The Ar_i defect in rhombohedral TiBaO3 was studied in hybrid DFT (HSE06), where its dNN(Ar–Ti) at q = +4 equals 2.38 Å. Within DD-RSH-CAM, the Ar_i defect in rutile (TiO2) (remark: the guest may have taken a host atom's site) is found to have a dNN(Ar–Ti) at q = +2 of 2.42 Å.